First-principles data

DFT-PBE predicts that K2Mn5Sn3 (I4/mmm) has a highest spin magnetic moment among all atomic sites of 3.590 μB.
DFT-HSE06 gives tetragonal BaMnSbBi (I4/mmm) a highest spin magnetic moment among all atomic sites of 4.348 μB.